Simulation summary

| Formula | Symmetry | Method | Result |
|---|---|---|---|
| Rb2ZrTiS5 | Cmc2_1 | r2SCAN+rVV10 | electron mass (along a) 1.3 m_e; electron mass (along c) 13 m_e |
| CsNO3 | Pmmn | r²SCAN | electron mass (along b) 2.1 m_e; electron mass (along c) 4.2 m_e; electron mass (along a) 4.8 m_e |
| Cs2GaTiCl6 | Immm | r2SCAN+U+rVV10 | electron mass (along b) 18 m_e |
| orthorhombic Sc2W3O12 | - | r²SCAN | electron mass (along b) 1.1 m_e; electron mass (along c) 1.1 m_e; electron mass (along a) 15 m_e |
| CsBSe3 | Cc | r2SCAN+rVV10 | electron mass (at 7° from c) 1.1 m_e; electron mass (at 7° from the normal to the bc plane) 2.5 m_e; electron mass (along b) 3.1 m_e |
| Tl2VBr4 | Pbam | r2SCAN+U+rVV10 | electron mass (along c) 0.28 m_e; electron mass (along a) 0.67 m_e; electron mass (along b) 1.4 m_e |
| CsBiTeO6 | P312 | r²SCAN | electron mass (in the ab plane) 0.49 m_e; electron mass (along c) 1.3 m_e |
| Ca3Rh(CN)3 | P63/m | r²SCAN | electron mass (in the ab plane) 0.64 m_e; electron mass (along c) 1.6 m_e |